Within DFT (r2SCAN), CrZnAl2 in I-4m2 (remark: With all its spins parallel, the crystal lies 39 meV per spin above this order in r2SCAN, which is far less than in the model. So its spins don't follow the model, and none of these values can be relied on) is found to have a Weiss temperature of -396 K.
tetragonal RuRhO4 in #109 was studied in DFT (r2SCAN) (remark: The state that began with all its spins parallel has lost its moments, and lies 21 meV per spin above this order in r2SCAN, which is far less than parallel spins do in the model. So its spins don't follow the model, and none of these values can be relied on), where its mean Ru spin moment together with the spin it induces in its surroundings equals 0.55 Bohr magnetons.